We ran RPBE//rev-vdW-DF2 on the decomposition of surface-bound CH<sub>3</sub>C(C)CHC(CH)CH<sub>3</sub> to surface-bound CH<sub>3</sub>C(C)CHC(C)CH<sub>3</sub> and hydrogen adatom on Ru(0001) and found that its forward activation barrier from the adsorbed reactant is 0.17 eV.
When Cl at the Σ13 (431) symmetric tilt grain boundary about [-111] in bcc Mo (one impurity atom per 1.01 nm²) is calculated with RPBE (remark: the same calculation in r2SCAN missed its lab check), the segregation energy at the preferred site with respect to the substitutional position in bulk Mo (negative = exothermic) is -1.40 eV.
We ran transition-state theory on HSE06-D3(BJ)//r2SCAN+rVV10 on the reaction HexSH → C6H13S* + H* (by S-H scission, opening one of the surface's Si-O bonds; HexSH = hexanethiol) on methylated a-SiO<sub>2</sub> slab modeling SiOCH, bearing 2.8 Si-CH<sub>3</sub> groups and 1.4 OH groups per nm² (surface cell area 1.45 nm², p = 10 Pa) (remark: r2SCAN+rVV10 missed its lab check on sticking probabilities; one patch of a glass that a learned potential made; the slab may have a lower form; with estimated vibrations) and found that its decadic logarithm of the rate coefficient in s⁻¹ for reaction out of the adsorbed state at 250 °C is -6.3.
When a free-standing (111) slab of monoclinic (P21/c) HfO<sub>2</sub> with 5 cation layers (exchange of one O for 2 Cl on both faces, 1 per face per 49 Å² cell) is calculated with r2SCAN+rVV10 (remark: not checked against measurements; the k-mesh can miss a band edge), the mean electron affinity χ of the two faces, referenced to the bulk conduction band minimum is 3.80 eV.
We ran DD-PBE0 on HSE06 geometries on N<sub>O</sub>-Al<sub>Zn</sub> in indium gallium zinc oxide (InGaZnO<sub>4</sub>) [P2/m] (Ga and Zn ordered in rows, charge +1, spin 1/2, on the O site with 2 Ga and 2 Zn at a mean 2.03 Å, about Cs symmetry, nucleus: Ga with 4 O at 1.87 to 2.17 Å and 1 N at 1.96 Å, 1.96 Å from the atom with the most spin, mean of 2 alike) (remark: the isotropic part lacks core polarization) and found that its isotropic hyperfine parameter a(⁶⁹Ga) is -109 MHz and its b(⁶⁹Ga) (axial hf term, A∥ = a + 2b) is -1.52 MHz.
When the reaction Al* + H(Me2amd)(g) → Al(Me2amd)* + H* (on O) (Me2amd = N,N'-dimethylacetamidinate) at a top Al atom (originally bonded to 3 O) on α-Al<sub>2</sub>O<sub>3</sub> (0001), clean surface (in-plane supercell area: 1.37 nm2) is calculated with rev-vdW-DF2//r2SCAN+rVV10 (remark: not checked against measurements; a state may be metastable), the reaction energy for uptake of the ligand is -2.29 eV.
We ran LAK on interstitial O in a metal/insulator/metal stack of amorphous SiO<sub>2</sub> between Mo(110) electrodes, with 1.8 more O per nm² (electrode side of interface 1, 3.3 Å from the interface, 8.9×10¹³ /cm²) (remark: one site in one model) and found that its q<sub>B</sub>(O), the net Bader charge is -1.32 e.
When a Ta atom (bonded to 5 N at 2.15 to 2.29 Å and 2 Ta at 2.73 Å; in the electrode's outer plane) in a stack of amorphous SiO<sub>2</sub> layer between (001)-oriented TaN electrodes with an additional 4.0 oxygen atoms per square nanometre is calculated with r2SCAN (remark: one small model of the interface), the Ta Bader charge (ground state) is 1.73 e.
We ran RPBE-D3//r2SCAN+rVV10 on SiH(NMe2)3 adsorbed on bare Si(100), with buckled dimers (p(2×2)) (coverage 0.85 per nm², reacted: split into SiC4H13N2 (on Si) and C2H6N (on Si), 1 Si-N bond opened) (remark: the same calculation in r2SCAN+rVV10 missed its lab check; other products may be lower) and found that its ΔE<sub>ads</sub>, reactive, from the gas phase (exothermic < 0) is -2.67 eV.
We ran B2GP-PLYP-D3(BJ)//ωB97X-D3(BJ) on the gas-phase dissociative electron attachment e⁻ + TiCl(OMe) → TiCl + OCH3⁻ (remark: not checked against measurements) and found that its 0 K thermochemical threshold energy is 3.45 eV.
We ran ωB97M-V//ωB97X-D3(BJ) on the gas-phase dissociation SiMe3(CF3)⁺ → SiMe3⁺ + CF3 (remark: not checked against measurements) and found that its energy change on dissociation at 0 K is 0.44 eV.
When a rock-salt MgO supercell with 2 of its 16 Mg atoms replaced by Be (one quasi-random cell, (111) film clamped to the lattice of NbN, space group P1, pseudocubic axes a ≤ b ≤ c) is calculated with r2SCAN+rVV10 (remark: not checked against measurements), the a-axis lattice constant is 4.288 Å, the cell length b is 4.296 Å, the lattice parameter c is 4.340 Å, the V/Z is 19.91 Å3 and the largest absolute difference between a cell angle and 90° is 3.5 °.
When an In atom (bonded to 5 O; 3.99 Å from the defect) at interstitial H (charge -1; as H on metal; nearest metals Zn at 1.7 Å, Zn at 1.8 Å, Zn at 2.4 Å, Zn at 2.6 Å and Zn at 2.6 Å) in amorphous indium gallium zinc oxide with an atomic ratio of In:Ga:Zn = 1:1:4 is calculated with r2SCAN (remark: not checked against measurements; a learned potential made the glass; usually not the lowest form at this charge; without the cell's charged background, about 0.2 eV higher per unit of positive charge; with the core hole its sign may differ), the ΔE<sub>B</sub>(In 1s, initial state) with respect to the pristine-film In average is 0.04 eV and the initial-state contribution to the In 1s binding energy shift, referenced to the same atom with no defect present is 0.02 eV.
When the removal of CF<sub>3</sub> from gaseous SnH(CF<sub>3</sub>) to leave SnH is calculated with B2GP-PLYP-D3(BJ)//ωB97X-D3(BJ) (remark: not checked against measurements), the bond strength (BDE, 0 K) is 2.32 eV.